{"formula": "Ga₃Ta₅B", "sg": "P6₃/mcm", "xc": "r²SCAN", "elongation of the equilibrium shape": 1.12, "flatness of the equilibrium shape": 1, "share of the equilibrium shape on its main form of face [%]": 43, "mean surface energy of the equilibrium shape [J/m²]": 2.521, "formation energy of a 5 nm particle [eV per atom]": -0.197, "sphericity of the equilibrium shape": 0.96}
{"formula": "YCa", "sg": "R-3m", "xc": "r²SCAN+rVV10", "elongation of the equilibrium shape": 1, "flatness of the equilibrium shape": 1.16, "share of the equilibrium shape on its main form of face [%]": 36, "mean surface energy of the equilibrium shape [J/m²]": 0.757, "formation energy of a 5 nm particle [eV per atom]": 0.273, "sphericity of the equilibrium shape": 0.93}
{"formula": "GaV₅C₂", "sg": "Immm", "xc": "r²SCAN", "elongation of the equilibrium shape": 1.06, "flatness of the equilibrium shape": 1.039, "share of the equilibrium shape on its main form of face [%]": 27, "mean surface energy of the equilibrium shape [J/m²]": 2.62, "formation energy of a 5 nm particle [eV per atom]": -0.246, "sphericity of the equilibrium shape": 0.95}
{"formula": "Ta₂Zr₃C₅", "sg": "R-3m", "xc": "r²SCAN", "elongation of the equilibrium shape": 1, "flatness of the equilibrium shape": 1, "share of the equilibrium shape on its main form of face [%]": 100, "mean surface energy of the equilibrium shape [J/m²]": 1.628, "formation energy of a 5 nm particle [eV per atom]": -0.728, "sphericity of the equilibrium shape": 0.81}
{"formula": "niobium(II) oxide", "sg": "Pm-3m", "xc": "r²SCAN", "elongation of the equilibrium shape": 1, "flatness of the equilibrium shape": 1, "share of the equilibrium shape on its main form of face [%]": 64.7, "mean surface energy of the equilibrium shape [J/m²]": 1.81, "formation energy of a 5 nm particle [eV per atom]": -2.029, "sphericity of the equilibrium shape": 0.90}
{"formula": "potassium tetraoxoruthenate(VII)", "sg": "I4₁/a", "xc": "r²SCAN", "elongation of the equilibrium shape": 1, "flatness of the equilibrium shape": 1.13, "mean surface energy of the equilibrium shape [J/m²]": 0.21, "formation energy of a 5 nm particle [eV per atom]": -1.197, "sphericity of the equilibrium shape": 0.93}
{"formula": "Nb₂LiO₅", "sg": "Cmcm", "xc": "r²SCAN", "elongation of the equilibrium shape": 1.07, "flatness of the equilibrium shape": 1.04, "share of the equilibrium shape on its main form of face [%]": 23, "mean surface energy of the equilibrium shape [J/m²]": 0.904, "formation energy of a 5 nm particle [eV per atom]": -2.662, "sphericity of the equilibrium shape": 0.95}
{"formula": "W₇Ti", "sg": "P4/mmm", "xc": "r²SCAN", "elongation of the equilibrium shape": 1.01, "flatness of the equilibrium shape": 1, "mean surface energy of the equilibrium shape [J/m²]": 3.53, "formation energy of a 5 nm particle [eV per atom]": 0.371, "sphericity of the equilibrium shape": 0.96}
{"formula": "B6As", "sg": "R-3m", "xc": "r²SCAN", "elongation of the equilibrium shape": 1.08, "flatness of the equilibrium shape": 1, "share of the equilibrium shape on its main form of face [%]": 51, "mean surface energy of the equilibrium shape [J/m²]": 2.328, "formation energy of a 5 nm particle [eV per atom]": -0.034, "sphericity of the equilibrium shape": 0.92}
{"formula": "Mg2Ni6B", "sg": "Fm-3m", "xc": "r²SCAN+rVV10", "elongation of the equilibrium shape": 1, "flatness of the equilibrium shape": 1, "mean surface energy of the equilibrium shape [J/m²]": 2.438, "formation energy of a 5 nm particle [eV per atom]": -0.008, "sphericity of the equilibrium shape": 0.97}
{"formula": "Sc₃BiTe₂", "sg": "Immm", "xc": "r²SCAN+rVV10", "elongation of the equilibrium shape": 1.02, "flatness of the equilibrium shape": 1, "mean surface energy of the equilibrium shape [J/m²]": 0.545, "formation energy of a 5 nm particle [eV per atom]": -1.027, "sphericity of the equilibrium shape": 0.81}
{"formula": "Cu(NH₃)₂(C₂N₃)₂", "sg": "P2₁/c", "xc": "r²SCAN+rVV10", "elongation of the equilibrium shape": 1.96, "flatness of the equilibrium shape": 1.15, "share of the equilibrium shape on its main form of face [%]": 38, "mean surface energy of the equilibrium shape [J/m²]": 0.20, "formation energy of a 5 nm particle [eV per atom]": 0.055, "sphericity of the equilibrium shape": 0.82}